Computed values

[r2SCAN-D4//PBE0-D3(BJ)] gas-phase reaction AsH2(OEt) → AsH2(OH) + C2H4 (remark: not checked against measurements): ΔH‡_298K for a single step = 239.4 kJ mol⁻¹
[ωB97M(2)//PBE0-D3(BJ)] gas-phase reaction SiH3F → SiH2 + HF (remark: not checked against measurements): ΔH‡_298K for a single step = 367.8 kJ mol⁻¹
[r2SCAN-D4//PBE0-D3(BJ)] the gas-phase reaction SiH3(NHEt) → SiH3(NH2) + C2H4 (remark: not checked against measurements): ΔH‡_298K for a single step = 282.6 kJ mol⁻¹
[CCSD(T)//PBE0-D3(BJ)] gas-phase reaction SeH(NMe2) → Se + HNMe2 (remark: not checked against measurements; the products need a change of spin): ΔH‡_298K for a single step = 135.0 kJ mol⁻¹
[r2SCAN-D4//PBE0-D3(BJ)] the gas-phase reaction Sn(OiPr)4 + HF → SnF(OiPr)3 + iPrOH (remark: not checked against measurements; the saddle lies below the separated products; the reactants first form a complex; the barrier from the reactants' complex may be much higher): Δ‡H (one step, 298 K, from separated reactants) = -44.3 kJ mol⁻¹
[ωB97M(2)//ωB97M-V] gas-phase reaction Mo(O)HF2 → MoOF + HF (remark: not checked against measurements; the saddle lies below the separated products; the products need a change of spin): ΔH‡_298K for a single step = 224.9 kJ mol⁻¹
[CCSD(T)//PBE0-D3(BJ)] gas-phase reaction Ir(acac)(CO)2 + H2 → IrH(CO)2 + Hacac, acac: acetylacetonato (remark: not checked against measurements; the saddle lies below the separated products; oxidative addition wasn't searched): Δ‡H (one step, 298 K, from separated reactants) = 135.9 kJ mol⁻¹
[PBE0-D3(BJ)] the gas-phase reaction Bi(NEtMe)3 + H2O → Bi(NEtMe)2(OH) + HNEtMe (remark: not checked against measurements; the barrier from the reactants' complex may be much higher): Δ‡H (one step, 298 K, from separated reactants) = -6.0 kJ mol⁻¹, ΔS‡ (298 K, 1 bar), one step, relative to separated reactants = -155 J/(mol K)